Computed values

| Formula | Symmetry | System | Method | Computed bandgap energy [eV] |
|---|---|---|---|---|
| Br6RbV | F-43m | +4.5% uniaxial strain along [001] | HSE06 | 1.28 |
| SrLaO4 | C2/m | C2/m order with 64% unlike pairs | PBEsol | 0.00 |
| Cu2Te3Zr | Imm2 | at 2 GPa | HSE06 | 1.09 |
| Cl5La2Na2Sb | I4/mmm | at 1 GPa | HSE06+D3(BJ) | 0.33 |
| BaLaAgSe3 | P21/m | - | WC | 1.09 |
| F2HgMn | C2/m | - | HSE06 | 0.68 |
| HLaS | P-6m2 | at 3 GPa | GW (G0W0 from HSE06) | 3.36 |
| C7H8N4Te | P21 | - | HSEsol | 2.40 |